DFT results

formula  system  functional  remark  result
SiH3N(CH3)2 adsorbate on Co/Si-terminated CoSi(100) with a preadsorbed iPr-dad density of 0.6 nm⁻²  1.56 nm² cell, iPr-dad: 1,4-diisopropyl-1,4-diazabutadiene  r²SCAN+rVV10//rev-vdW-DF2  the same calculation in rev-vdW-DF2 missed its lab check on clean surfaces; it may split as it lands; the slab's lower magnetic state isn't used  ΔE_ads (negative for stable adsorption) -2.30 eV
SiH2(NHtBu)2 adsorbed on GaN(0001), with OH on three in four of the top Ga atoms and H2O on the rest  coverage 0.95 per nm², intact  rev-vdW-DF2//r²SCAN+rVV10  not checked against measurements; the slab has an unscreened polarization field; the surface is metastable, as it has a lower form  binding energy to the surface (negative if bound) -0.76 eV
CH3 adsorbed on Mo(321) precovered with 2.7 CH2CHCH2 per nm²  1.11 nm² cell  r²SCAN+rVV10//rev-vdW-DF2  the same calculation in rev-vdW-DF2 missed its lab check on clean surfaces  ΔE_ads (negative for stable adsorption) -2.42 eV; change in adsorption energy relative to the clean surface (positive = weaker binding) 0.40 eV
hexafluorobutadiene adsorbed on Ge(100)-(2×1), with one Cl on each dimer atom  intact molecule, surface coverage 0.78 nm^-2  ωB97M-V//r²SCAN+rVV10  not checked against measurements  binding energy to the surface (negative if bound) -0.32 eV